Computed values

Task: estimate the r²SCAN result for an O atom (bonded to 1 In, 1 Ga and 2 Zn; to 1 In, 1 Ga and 1 Zn without the defect; 3.51 Å from the defect) at an O vacancy (charge +2; the missing O was bonded to 4 In; nearest metals In at 2.2 Å, In at 2.4 Å, In at 2.5 Å, In at 2.8 Å and Zn at 3.3 Å) in amorphous In-Ga-Zn oxide (In:Ga:Zn = 3:1:1) (remark: such values missed their lab check; a learned potential made the glass; includes a lasting rearrangement of the glass).
Answer: ¹⁷O quadrupole coupling C_Q (eQV_zz/h) 3.78 MHz and EFG asymmetry parameter η 0.89

Task: estimate the HSE06 on r2SCAN geometries result for an O atom (bonded to 3 Ga at 1.85 to 2.06 Å) (the higher in coupling of 2 such) in amorphous Ga-Zn-O with Ga:Zn = 5:1 (defect-free, quenched sample 6) (remark: such values missed their lab check; a learned potential made the glass).
Answer: ¹⁷O quadrupole coupling C_Q (eQV_zz/h) 6.09 MHz

Task: estimate the HSE06 on r2SCAN geometries result for an O atom (bonded to 2 Ga and 1 Zn; 3.03 Å from the defect) at interstitial H (charge -1; as H on metal; nearest metals Zn at 1.6 Å, Zn at 1.6 Å, Ga at 2.7 Å, Ga at 3.0 Å and Ga at 3.4 Å) in amorphous Ga-Zn-O with Ga:Zn = 1:1 (remark: such values missed their lab check; a learned potential made the glass; usually not the lowest form at this charge; includes a lasting rearrangement of the glass).
Answer: ¹⁷O quadrupole coupling C_Q (eQV_zz/h) 5.31 MHz

Q: What does HSE06 on r2SCAN geometries give for an O atom (bonded to 3 In at 2.04 to 2.10 Å) in amorphous oxide with a metal composition of In:Ga:Zn = 3:2:1 (defect-free, quenched sample 5) (remark: such values missed their lab check; a learned potential made the glass)?
A: The ¹⁷O quadrupole coupling C_Q (eQV_zz/h) is 5.55 MHz.

Task: estimate the HSE06 on r2SCAN geometries result for an O atom (neighbours Zn at 1.90 Å (which has 3 O), Zn at 1.95 Å (4 O), Zn at 1.98 Å (4 O), Zn at 2.09 Å (4 O); 2.61 Å from the defect) at an O vacancy (charge +2; the missing O was bonded to 2 In and 2 Zn; nearest metals Zn at 2.1 Å, In at 2.2 Å, In at 2.6 Å, Zn at 2.8 Å and Zn at 3.1 Å) in amorphous oxide with a metal composition of In:Ga:Zn = 5:1:6 (remark: such values missed their lab check; a learned potential made the glass).
Answer: ¹⁷O quadrupole coupling C_Q (eQV_zz/h) -2.27 MHz and EFG asymmetry parameter η 0.05

Q: What does HSE06 on r2SCAN geometries give for an O atom (bonded to 2 In and 1 Zn; to 2 In and 2 Zn without the defect; 3.99 Å from the defect) at an O vacancy (charge +2; the missing O was bonded to 1 In and 3 Zn; nearest metals Zn at 1.9 Å, Zn at 2.3 Å, In at 2.3 Å, Zn at 2.6 Å and Zn at 2.9 Å) in amorphous In-Zn-O with In:Zn = 1:2 (remark: such values missed their lab check; a learned potential made the glass)?
A: The ¹⁷O quadrupole coupling C_Q (eQV_zz/h) is 3.82 MHz.

Q: What does r²SCAN give for an O atom (of a hydroxyl; neighbours In at 2.19 Å (which has 5 O), In at 2.31 Å (6 O), In at 2.47 Å (5 O); H at 0.974 Å; 0.97 Å from the defect) at interstitial H (charge +1; as a hydroxyl; nearest metals In at 2.6 Å, In at 2.7 Å, In at 3.1 Å, In at 3.3 Å and In at 3.4 Å) in In2O3 in the amorphous state (remark: such values missed their lab check; a learned potential made the glass; includes a lasting rearrangement of the glass)?
A: The ¹⁷O quadrupole coupling C_Q (eQV_zz/h) is -5.94 MHz and the EFG asymmetry parameter η is 0.60.

Task: estimate the LAK on r2SCAN geometries result for an O atom (bonded to 1 Ga and 3 Zn; to 1 Ga and 2 Zn without the defect; 3.54 Å from the defect) at an O vacancy with one H 2.1 Å away (charge +1; as H on metal; the missing O was bonded to 3 Ga; the metals nearest to the vacant site are Ga at 1.9 Å, Ga at 2.2 Å, Ga at 2.4 Å, Zn at 2.6 Å and Zn at 2.7 Å) in amorphous Ga-Zn-O with Ga:Zn = 1:2 (remark: such values missed their lab check; a learned potential made the glass).
Answer: ¹⁷O quadrupole coupling C_Q (eQV_zz/h) 2.76 MHz

Q: What does r²SCAN give for an O atom (bonded to 2 In and 1 Ga; 3.40 Å from the defect) at an O vacancy (charge 0; the missing O was bonded to 2 In and 1 Ga; nearest metals In at 1.6 Å, Ga at 1.6 Å, In at 2.3 Å, In at 3.2 Å and Ga at 3.5 Å) in amorphous In-Ga-O with In:Ga = 3:1 (remark: such values missed their lab check; a learned potential made the glass)?
A: The ¹⁷O quadrupole coupling C_Q (eQV_zz/h) is 4.14 MHz and the EFG asymmetry parameter η is 0.29.

Task: estimate the HSE06 on r2SCAN geometries result for an O atom (bonded to 3 Ga; 2.43 Å from the defect) at an O vacancy holding one H (charge -1; as H on metal; the missing O was bonded to 1 In and 2 Ga; nearest metals Ga at 1.7 Å, In at 1.8 Å, Ga at 2.2 Å, Ga at 3.2 Å and Ga at 3.3 Å) in amorphous In-Ga-O with In:Ga = 1:5 (remark: such values missed their lab check; a learned potential made the glass; metals trap two of the electrons, and in HSE06 such forms are almost never as stable as charge +1).
Answer: ¹⁷O quadrupole coupling C_Q (eQV_zz/h) 4.35 MHz

Q: What does LAK on r2SCAN geometries give for an O atom (bonded to 1 In and 2 Ga; 2.77 Å from the defect) at an O vacancy holding one H (charge -1; as H on metal; the missing O was bonded to 2 In and 2 Ga; nearest metals Ga at 2.3 Å, In at 2.3 Å, Ga at 2.5 Å, In at 2.7 Å and Ga at 2.8 Å) in amorphous In-Ga-O with In:Ga = 1:1 (remark: such values missed their lab check; a learned potential made the glass; it may ionize in a larger cell; metals trap two of the electrons, and in HSE06 such forms are almost never as stable as charge +1)?
A: The ¹⁷O quadrupole coupling C_Q (eQV_zz/h) is 4.71 MHz.

Task: estimate the LAK on r2SCAN geometries result for an O atom (bonded to 2 In and 1 Zn; 3.38 Å from the defect) at interstitial H (charge -1; as a hydroxyl; nearest metals Ga at 2.6 Å, In at 2.7 Å, In at 2.7 Å, Zn at 2.8 Å and Zn at 2.8 Å) in amorphous oxide with a metal composition of In:Ga:Zn = 3:1:2 (remark: such values missed their lab check; a learned potential made the glass; metals trap two of the electrons, and in HSE06 such forms are almost never as stable as charge +1; includes a lasting rearrangement of the glass).
Answer: ¹⁷O quadrupole coupling C_Q (eQV_zz/h) 4.46 MHz

Q: What does LAK on r2SCAN geometries give for an O atom (bonded to 3 In and 1 Ga; 3.30 Å from the defect) at an O vacancy holding two H (charge +2; as one H on metal and a hydroxyl; the missing O was bonded to 2 In and 2 Ga; nearest metals Ga at 1.9 Å, In at 2.2 Å, In at 2.3 Å, Ga at 3.3 Å and Ga at 3.5 Å) in amorphous In-Ga-O with In:Ga = 2:1 (remark: such values missed their lab check; a learned potential made the glass)?
A: The ¹⁷O quadrupole coupling C_Q (eQV_zz/h) is 2.73 MHz.

Task: estimate the r²SCAN result for an O atom (bonded to 2 In and 1 Ga; to 1 In and 2 Ga without the defect; 3.31 Å from the defect) at an O vacancy (charge +2; the missing O was bonded to 3 In and 1 Ga; nearest metals Ga at 2.3 Å, In at 2.3 Å, In at 2.4 Å, In at 2.7 Å and Ga at 2.9 Å) in amorphous In-Ga-O with In:Ga = 1:2 (remark: such values missed their lab check; a learned potential made the glass).
Answer: ¹⁷O quadrupole coupling C_Q (eQV_zz/h) 2.93 MHz and EFG asymmetry parameter η 0.62

Q: What does HSE06 on r2SCAN geometries give for an O atom (of a hydroxyl; neighbours Ga at 1.87 Å (which has 4 O), Ga at 1.94 Å (5 O); H at 0.990 Å; 0.99 Å from the defect) at interstitial H (charge +1; as a hydroxyl; nearest metals Zn at 2.3 Å, Ga at 2.4 Å, Zn at 2.5 Å, Ga at 2.6 Å and Zn at 3.1 Å) in amorphous In-Ga-Zn oxide (In:Ga:Zn = 1:1:4) (remark: such values missed their lab check; a learned potential made the glass; includes a lasting rearrangement of the glass)?
A: The ¹⁷O quadrupole coupling C_Q (eQV_zz/h) is 7.51 MHz and the EFG asymmetry parameter η is 0.58.

Q: What does r²SCAN give for an O atom (bonded to 1 In and 2 Ga at 1.85 to 2.16 Å) in amorphous oxide with a metal composition of In:Ga:Zn = 2:3:1 (defect-free, quenched sample 7) (remark: such values missed their lab check; a learned potential made the glass)?
A: The ¹⁷O quadrupole coupling C_Q (eQV_zz/h) is 5.42 MHz and the EFG asymmetry parameter η is 0.21.

Q: What does r²SCAN give for an O atom (bonded to 1 In and 2 Ga; 3.00 Å from the defect) at an O vacancy holding one H (charge -1; as H on metal; the missing O was bonded to 1 In, 1 Ga and 1 Zn; nearest metals Ga at 1.5 Å, Zn at 1.7 Å, In at 2.3 Å, Zn at 3.0 Å and Zn at 3.3 Å) in low-density a-InGaZnO4 (ρ = 5.24 g/cm³) (remark: such values missed their lab check; a learned potential made the glass; it may ionize in a larger cell; metals trap two of the electrons, and in HSE06 such forms are almost never as stable as charge +1)?
A: The ¹⁷O quadrupole coupling C_Q (eQV_zz/h) is 5.04 MHz and the EFG asymmetry parameter η is 0.56.

Task: estimate the r²SCAN result for an O atom (bonded to 2 Ga and 2 Zn at 1.87 to 2.20 Å) in amorphous In-Ga-Zn oxide (In:Ga:Zn = 1:4:1) (defect-free, quenched sample 4) (remark: such values missed their lab check; a learned potential made the glass).
Answer: ¹⁷O quadrupole coupling C_Q (eQV_zz/h) -3.97 MHz and EFG asymmetry parameter η 0.16

Q: What does LAK on r2SCAN geometries give for an O atom (bonded to 4 In; 2.98 Å from the defect) at interstitial H (charge +1; as a hydroxyl; nearest metals In at 2.6 Å, In at 2.7 Å, In at 2.8 Å, In at 2.9 Å and In at 3.0 Å) in amorphous In-Zn oxide (In:Zn = 2:1) (remark: such values missed their lab check; a learned potential made the glass)?
A: The ¹⁷O quadrupole coupling C_Q (eQV_zz/h) is -1.21 MHz.

Task: estimate the HSE06 on r2SCAN geometries result for an O atom (bonded to 2 Ga and 2 Zn; 3.38 Å from the defect) at interstitial H (charge +1; as a hydroxyl; nearest metals Ga at 2.4 Å, Ga at 2.8 Å, Ga at 2.8 Å, Zn at 2.8 Å and Ga at 2.9 Å) in amorphous oxide with a metal composition of In:Ga:Zn = 1:2:1 (remark: such values missed their lab check; a learned potential made the glass; includes a lasting rearrangement of the glass).
Answer: ¹⁷O quadrupole coupling C_Q (eQV_zz/h) 2.32 MHz

Task: estimate the LAK on r2SCAN geometries result for an O atom (bonded to 1 In and 3 Zn; to 4 Zn without the defect; 2.99 Å from the defect) at an O vacancy holding one H (charge -1; as H on metal; the missing O was bonded to 1 Ga and 3 Zn; nearest metals Ga at 1.8 Å, Zn at 1.9 Å, Zn at 2.5 Å, Zn at 2.9 Å and Zn at 3.3 Å) in amorphous oxide with a metal composition of In:Ga:Zn = 2:1:3 (remark: such values missed their lab check; a learned potential made the glass; it may ionize in a larger cell; metals trap two of the electrons, and in HSE06 such forms are almost never as stable as charge +1).
Answer: ¹⁷O quadrupole coupling C_Q (eQV_zz/h) -2.59 MHz

Task: estimate the r²SCAN result for an O atom (neighbours Ga at 1.84 Å (which has 4 O), Ga at 1.89 Å (5 O), Ga at 2.13 Å (5 O); 2.47 Å from the defect) at an O vacancy with one H 2.9 Å away (charge -1; as H on metal; the missing O was bonded to 3 Ga; the metals nearest to the vacant site are Ga at 1.3 Å, Ga at 1.6 Å, Ga at 2.6 Å, Ga at 3.5 Å and Ga at 3.5 Å) in Ga2O3 in the amorphous state (remark: such values missed their lab check; a learned potential made the glass; metals trap two of the electrons).
Answer: ¹⁷O quadrupole coupling C_Q (eQV_zz/h) -2.99 MHz and EFG asymmetry parameter η 0.87

Q: What does r²SCAN give for an O atom (bonded to 1 In and 2 Zn; 2.91 Å from the defect) at an O vacancy with one H 2.9 Å away (charge -1; as H on metal; the missing O was bonded to 1 Ga and 3 Zn; the metals nearest to the vacant site are Zn at 1.7 Å, Ga at 1.7 Å, Zn at 1.7 Å, Zn at 2.6 Å and Zn at 2.9 Å) in amorphous oxide with a metal composition of In:Ga:Zn = 1:3:6 (remark: such values missed their lab check; a learned potential made the glass; metals trap two of the electrons, and in HSE06 such forms are almost never as stable as charge +1)?
A: The ¹⁷O quadrupole coupling C_Q (eQV_zz/h) is 4.93 MHz and the EFG asymmetry parameter η is 0.16.

Q: What does HSE06 on r2SCAN geometries give for an O atom (bonded to 1 In and 2 Ga at 1.82 to 2.10 Å) in amorphous oxide with a metal composition of In:Ga:Zn = 10:1:1 (defect-free, quenched sample 6) (remark: such values missed their lab check; a learned potential made the glass)?
A: The ¹⁷O quadrupole coupling C_Q (eQV_zz/h) is 6.74 MHz.

Task: estimate the r²SCAN result for an O atom (bonded to 3 In and 1 Zn; 2.23 Å from the defect) at an O vacancy holding two H (charge +2; as one H on metal and a hydroxyl; the missing O was bonded to 2 In and 1 Zn; nearest metals In at 1.8 Å, Zn at 2.5 Å, Zn at 2.7 Å, In at 2.8 Å and Zn at 3.2 Å) in amorphous oxide with a metal composition of In:Ga:Zn = 2:1:2 (remark: such values missed their lab check; a learned potential made the glass; the structure isn't a minimum in HSE06; includes a lasting rearrangement of the glass).
Answer: ¹⁷O quadrupole coupling C_Q (eQV_zz/h) 2.40 MHz and EFG asymmetry parameter η 0.28

Task: estimate the HSE06 on r2SCAN geometries result for an O atom (bonded to 2 In and 2 Zn at 2.03 to 2.31 Å) in amorphous In-Zn oxide (In:Zn = 1:5) (defect-free, quenched sample 6) (remark: such values missed their lab check; a learned potential made the glass).
Answer: ¹⁷O quadrupole coupling C_Q (eQV_zz/h) -2.73 MHz

Q: What does LAK on r2SCAN geometries give for an O atom (bonded to 3 In and 1 Ga; 3.84 Å from the defect) at interstitial H (charge -1; as a hydroxyl; nearest metals In at 2.6 Å, In at 2.7 Å, In at 2.7 Å, In at 2.7 Å and In at 2.7 Å) in amorphous In-Ga-Zn oxide (In:Ga:Zn = 4:1:1) (remark: such values missed their lab check; a learned potential made the glass; the structure isn't a minimum in HSE06; it may ionize in a larger cell; metals trap two of the electrons, and in HSE06 such forms are almost never as stable as charge +1)?
A: The ¹⁷O quadrupole coupling C_Q (eQV_zz/h) is 3.20 MHz.

Q: What does LAK on r2SCAN geometries give for an O atom (bonded to 3 Ga; 1.93 Å from the defect) at interstitial H (charge +1; as a hydroxyl; nearest metals Zn at 2.3 Å, Ga at 2.4 Å, Ga at 2.9 Å, Zn at 3.0 Å and Ga at 3.1 Å) in amorphous Ga-Zn-O with Ga:Zn = 2:1 (remark: such values missed their lab check; a learned potential made the glass; includes a lasting rearrangement of the glass)?
A: The ¹⁷O quadrupole coupling C_Q (eQV_zz/h) is 3.95 MHz.

Task: estimate the r²SCAN result for an O atom (bonded to 1 In and 3 Zn; 3.75 Å from the defect) at interstitial H (charge -1; as a hydroxyl; nearest metals Zn at 2.2 Å, Zn at 2.4 Å, Zn at 2.5 Å, Zn at 2.5 Å and Zn at 2.6 Å) in amorphous In-Zn oxide (In:Zn = 1:3) (remark: such values missed their lab check; a learned potential made the glass; it may ionize in a larger cell; metals trap two of the electrons, and in HSE06 such forms are almost never as stable as charge +1).
Answer: ¹⁷O quadrupole coupling C_Q (eQV_zz/h) 2.63 MHz and EFG asymmetry parameter η 0.54

Task: estimate the r²SCAN result for an O atom (bonded to 1 Ga and 3 Zn; 2.91 Å from the defect) at interstitial H (charge +1; as a hydroxyl; nearest metals Zn at 2.5 Å, Zn at 2.6 Å, Zn at 2.6 Å, Zn at 2.7 Å and Zn at 2.7 Å) in amorphous Ga-Zn oxide (Ga:Zn = 1:5) (remark: such values missed their lab check; a learned potential made the glass; includes a lasting rearrangement of the glass).
Answer: ¹⁷O quadrupole coupling C_Q (eQV_zz/h) -3.80 MHz and EFG asymmetry parameter η 0.35

Q: What does r²SCAN give for an O atom (bonded to 3 In and 1 Ga; 3.45 Å from the defect) at an O vacancy holding one H (charge +1; as H on metal; the missing O was bonded to 2 In and 2 Zn; nearest metals In at 1.9 Å, Zn at 2.0 Å, Zn at 2.4 Å, In at 2.6 Å and Ga at 3.5 Å) in amorphous oxide with a metal composition of In:Ga:Zn = 5:1:3 (remark: such values missed their lab check; a learned potential made the glass)?
A: The ¹⁷O quadrupole coupling C_Q (eQV_zz/h) is -3.06 MHz and the EFG asymmetry parameter η is 0.68.

Task: estimate the r²SCAN result for an O atom (bonded to 3 In and 1 Zn; 2.94 Å from the defect) at interstitial H (charge -1; as a hydroxyl; nearest metals Zn at 2.4 Å, Zn at 2.4 Å, Zn at 2.5 Å, In at 2.5 Å and In at 3.1 Å) in amorphous In-Zn-O with In:Zn = 5:1 (remark: such values missed their lab check; a learned potential made the glass; metals trap two of the electrons, and in HSE06 such forms are almost never as stable as charge +1; includes a lasting rearrangement of the glass).
Answer: ¹⁷O quadrupole coupling C_Q (eQV_zz/h) -3.28 MHz and EFG asymmetry parameter η 0.81